* (001)-oriented Sc$_6$FeZn$_5$ surface [Immm], slab thickness = 20.6 Å: PBEsol work function 3.81 eV
* ordered HfS$_{1.5}$Te$_{0.5}$, two-dimensional structure: PBEsol calculated gap between filled and empty levels 0.000 eV
* (11$\bar{2}$0)-oriented BaTiSe$_3$ surface [P3m1], slab thickness = 6.8 Å: HSE06 ionization energy 5.46 eV
* RaMnSbF [P4/nmm]: PBEsol (remark: not the ground state; without LO-TO splitting) top optical phonon 225 cm-1
* TiMo$_2$Pt [P4$_2$/mmc], neutral point defect v$_{Mo}$, pure-element reservoirs, 32-atom supercell: PET-MAD-S 1.6 (machine-learned potential) defect formation energy 2.54 eV
* Sr$_3$Au$_2$Sn$_3$Pb [Cm]: MACE-MPA-0 (machine-learned potential) (remark: doubtful: this method may have relaxed the cell to another structure than the given one) energy of formation -0.61 eV/atom
* RuNi$_2$Cu$_2$Al$_5$, slab model of the (110) surface, approximately 8 Å thick, indexed in the ordered unit cell, with Ti on the outermost Al sites: optB88-vdW work function 4.45 eV
* Hf$_2$PtSe$_3$Te$_3$ [Cm], two-dimensional structure, 1-layer: r2SCAN+D3(BJ)+SOC (remark: doubtful: the cells may differ in a second way, such as a distortion that only some of them made, so their differences needn't come from the stated change) ionization energy 4.74 eV
* Pb4SSe2Te [P4/mmm]: HSE06 energy of formation -0.53 eV/atom
* PtS$_2$, point defect Fe$_{Pt}$ in a sheet, 25% Fe-doped: r²SCAN calculated gap between filled and empty levels 0.000 eV
* TiTaNb$_2$C$_3$ [R3m], neutral point defect v$_{Ti}$, pure-element reservoirs, 28-atom supercell: r²SCAN defect formation energy 6.56 eV
* SiBi$_3$O$_7$ [P6$_3$], neutral point defect v$_{O}$ (1-fold site), pure-element reservoirs, 44-atom supercell: SevenNet-l3i5 (machine-learned potential) defect formation energy 1.51 eV